Computed values

| Compound | Symmetry | System | Theory | Remark | Result |
|---|---|---|---|---|---|
| pyrite-type nickel disulfide | Pa-3, #205 | u: 13.0, double counting: fixed, kelvin: 600 | PBEsol+DMFT at 600 K with U = 13 eV and a fixed double counting, paramagnetic | - | DMFT mass enhancement 1/Z 2.10; DMFT-calculated electronic heat capacity coefficient per f.u. 8.6 mJ/(mol K²); largest PM-state long-lived site magnetic moment along one axis calculated with DMFT 0.50 μ_B; largest equal-time local moment along one axis in DMFT 1.11 μ_B |
| orthorhombic CoNi2 | Pnma, #62 | double counting: fixed, kelvin: 600 | PBEsol+DMFT at 600 K with a fixed double counting, paramagnetic | - | DMFT mass enhancement 1/Z 2.20; DMFT-calculated electronic heat capacity coefficient per f.u. 55.9 mJ/(mol K²); largest PM-state long-lived site magnetic moment along one axis calculated with DMFT 1.00 μ_B; largest equal-time local moment along one axis in DMFT 1.68 μ_B |
| Ti4O3N | Pm-3m | - | r2SCAN+DMFT at 600 K, paramagnetic | - | DMFT mass enhancement 1/Z 1.48; DMFT-calculated electronic heat capacity coefficient per f.u. 16.1 mJ/(mol K²); largest equal-time local moment along one axis in DMFT 1.63 μ_B; largest PM-state long-lived site magnetic moment along one axis calculated with DMFT 0.44 μ_B; calculated paramagnetic-phase band gap from dynamical mean-field theory 0.0 eV |
| Cu3ScO6 | Cmmm | - | PBEsol+DMFT at 600 K, paramagnetic | - | DMFT mass enhancement 1/Z 1.60; DMFT-calculated electronic heat capacity coefficient per f.u. 29.7 mJ/(mol K²); largest equal-time local moment along one axis in DMFT 1.02 μ_B; largest PM-state long-lived site magnetic moment along one axis calculated with DMFT 0.40 μ_B; paramagnetic bandgap Eg calculated with DMFT 0.0 eV |
| trigonal Co2VO6 | P-31m, #162 | double counting: following, bands: pbesol, kelvin: 600 | PBEsol+DMFT at 600 K, paramagnetic | with its metals' d counts shifted unequally | DMFT mass enhancement 1/Z 1.45; DMFT-calculated electronic heat capacity coefficient per f.u. 41.8 mJ/(mol K²) |
| rhombohedral CaVN2 | R-3m, #166 | - | PBEsol+DMFT at 600 K, paramagnetic | - | DMFT mass enhancement 1/Z 1.54; DMFT-calculated electronic heat capacity coefficient per f.u. 14.1 mJ/(mol K²); largest equal-time local moment along one axis in DMFT 1.67 μ_B; largest PM-state long-lived site magnetic moment along one axis calculated with DMFT 0.48 μ_B; calculated paramagnetic-phase band gap from dynamical mean-field theory 0.0 eV |
| orthorhombic Ru3O8 | Cmmm, #65 | - | PBEsol+DMFT at 600 K, paramagnetic | - | DMFT mass enhancement 1/Z 1.23; DMFT-calculated electronic heat capacity coefficient per f.u. 16.3 mJ/(mol K²); largest equal-time local moment along one axis in DMFT 1.68 μ_B; largest PM-state long-lived site magnetic moment along one axis calculated with DMFT 0.30 μ_B; calculated paramagnetic-phase band gap from dynamical mean-field theory 0.0 eV |
| hexagonal BaMoO3 | P6_3/mmc, #194 | - | PBEsol+DMFT at 600 K, paramagnetic | - | DMFT mass enhancement 1/Z 2.20; DMFT-calculated electronic heat capacity coefficient per f.u. 18.8 mJ/(mol K²); largest equal-time local moment along one axis in DMFT 1.86 μ_B; largest PM-state long-lived site magnetic moment along one axis calculated with DMFT 0.97 μ_B; calculated paramagnetic-phase band gap from dynamical mean-field theory 0.0 eV |
| cubic Ti3ON3 | I-43m, #217 | - | PBEsol+DMFT at 600 K, paramagnetic | - | DMFT mass enhancement 1/Z 1.12; DMFT-calculated electronic heat capacity coefficient per f.u. 4.4 mJ/(mol K²); DMFT instantaneous local magnetic moment 1.32 μ_B; long-lived local magnetic moment (DMFT) 0.05 μ_B; calculated paramagnetic-phase band gap from dynamical mean-field theory 0.0 eV |
| orthorhombic RuOs2O6 | Pbcn, #60 | - | PBEsol+DMFT at 600 K, paramagnetic | - | DMFT mass enhancement 1/Z 1.09; DMFT-calculated electronic heat capacity coefficient per f.u. 9.8 mJ/(mol K²); largest equal-time local moment along one axis in DMFT 1.36 μ_B; largest PM-state long-lived site magnetic moment along one axis calculated with DMFT 0.19 μ_B; calculated paramagnetic-phase band gap from dynamical mean-field theory 0.0 eV |
| Ba3Nb5O15 | P4/mbm | - | r2SCAN+DMFT at 600 K, paramagnetic | - | DMFT mass enhancement 1/Z 1.09; DMFT-calculated electronic heat capacity coefficient per f.u. 7.6 mJ/(mol K²); largest equal-time local moment along one axis in DMFT 1.36 μ_B; largest PM-state long-lived site magnetic moment along one axis calculated with DMFT 0.07 μ_B; calculated paramagnetic-phase band gap from dynamical mean-field theory 0.0 eV |
| orthorhombic Rh5V3O16 | Cmmm, #65 | double counting: following, bands: pbesol, kelvin: 600 | PBEsol+DMFT at 600 K, paramagnetic | with its metals' d counts shifted unequally | DMFT mass enhancement 1/Z 1.21; DMFT-calculated electronic heat capacity coefficient per f.u. 19.0 mJ/(mol K²) |
| orthorhombic FeRu2 | Cmcm, #63 | double counting: fixed, bands: pbesol, kelvin: 600 | PBEsol+DMFT at 600 K with a fixed double counting, paramagnetic | - | DMFT mass enhancement 1/Z 1.77; DMFT-calculated electronic heat capacity coefficient per f.u. 12.8 mJ/(mol K²); largest PM-state long-lived site magnetic moment along one axis calculated with DMFT 0.98 μ_B; largest equal-time local moment along one axis in DMFT 2.13 μ_B |
| orthorhombic MnV11N6H2 | Imm2, #44 | - | r2SCAN+DMFT at 600 K, paramagnetic | - | DMFT mass enhancement 1/Z 1.34; DMFT instantaneous local magnetic moment 2.02 μ_B; long-lived local magnetic moment (DMFT) 0.49 μ_B; calculated paramagnetic-phase band gap from dynamical mean-field theory 0.0 eV |
| TcO3 | P6/mmm | - | PBEsol+DMFT at 600 K, paramagnetic | - | DMFT mass enhancement 1/Z 1.25; DMFT-calculated electronic heat capacity coefficient per f.u. 10.9 mJ/(mol K²); largest equal-time local moment along one axis in DMFT 1.69 μ_B; largest PM-state long-lived site magnetic moment along one axis calculated with DMFT 0.27 μ_B; calculated paramagnetic-phase band gap from dynamical mean-field theory 0.0 eV |
| GaTi3N2 | P63/mmc | - | PBEsol+DMFT at 600 K, paramagnetic | - | DMFT mass enhancement 1/Z 1.20; DMFT-calculated electronic heat capacity coefficient per f.u. 12.6 mJ/(mol K²); largest equal-time local moment along one axis in DMFT 1.53 μ_B; largest PM-state long-lived site magnetic moment along one axis calculated with DMFT 0.10 μ_B; calculated paramagnetic-phase band gap from dynamical mean-field theory 0.0 eV |
| CaCu6O8 | Fm-3m | - | PBEsol+DMFT at 600 K, paramagnetic | - | DMFT mass enhancement 1/Z 2.75; DMFT-calculated electronic heat capacity coefficient per f.u. 54.2 mJ/(mol K²); largest equal-time local moment along one axis in DMFT 0.87 μ_B; largest PM-state long-lived site magnetic moment along one axis calculated with DMFT 0.36 μ_B; calculated paramagnetic-phase band gap from dynamical mean-field theory 0.0 eV |
| monoclinic KSr2RuNb2O9 | P2/m, #10 | double counting: following, bands: pbesol, kelvin: 600 | PBEsol+DMFT at 600 K, paramagnetic | with its metals' d counts shifted unequally | DMFT mass enhancement 1/Z 1.75; DMFT-calculated electronic heat capacity coefficient per f.u. 12.4 mJ/(mol K²) |
| rhombohedral Ti4CN3 | R-3m, #166 | - | PBEsol+DMFT at 600 K, paramagnetic | - | DMFT mass enhancement 1/Z 1.17; DMFT-calculated electronic heat capacity coefficient per f.u. 8.4 mJ/(mol K²); DMFT instantaneous local magnetic moment 1.46 μ_B; long-lived local magnetic moment (DMFT) 0.07 μ_B; calculated paramagnetic-phase band gap from dynamical mean-field theory 0.0 eV |
| orthorhombic LiNb2O4 | Pnnm, #58 | - | PBEsol+DMFT at 600 K, paramagnetic | - | DMFT mass enhancement 1/Z 1.19; DMFT-calculated electronic heat capacity coefficient per f.u. 10.7 mJ/(mol K²); largest equal-time local moment along one axis in DMFT 1.52 μ_B; largest PM-state long-lived site magnetic moment along one axis calculated with DMFT 0.20 μ_B; calculated paramagnetic-phase band gap from dynamical mean-field theory 0.0 eV |
| InNb2O6 | C2/m | - | r2SCAN+DMFT at 600 K, paramagnetic | - | DMFT mass enhancement 1/Z 1.04; DMFT-calculated electronic heat capacity coefficient per f.u. 9.1 mJ/(mol K²); largest equal-time local moment along one axis in DMFT 1.36 μ_B; largest PM-state long-lived site magnetic moment along one axis calculated with DMFT 0.09 μ_B; calculated paramagnetic-phase band gap from dynamical mean-field theory 0.0 eV |
| cubic NaEuNb2O6 | Fm-3m, #225 | - | r2SCAN+DMFT at 600 K with no 4f levels on divalent Eu | - | DMFT mass enhancement 1/Z 1.20 |
| trigonal Co3Ni3C | P-3m1, #164 | double counting: fixed, bands: pbesol, kelvin: 600 | PBEsol+DMFT at 600 K with a fixed double counting, paramagnetic | - | DMFT mass enhancement 1/Z 2.18; DMFT-calculated electronic heat capacity coefficient per f.u. 95.4 mJ/(mol K²); largest PM-state long-lived site magnetic moment along one axis calculated with DMFT 0.92 μ_B; largest equal-time local moment along one axis in DMFT 1.65 μ_B |
| orthorhombic Na2Ti2NbTe5 | Pmm2, #25 | double counting: fixed, bands: pbesol, kelvin: 600 | PBEsol+DMFT at 600 K with a fixed double counting, paramagnetic | - | DMFT mass enhancement 1/Z 1.75; DMFT-calculated electronic heat capacity coefficient per f.u. 34.7 mJ/(mol K²); largest PM-state long-lived site magnetic moment along one axis calculated with DMFT 0.77 μ_B |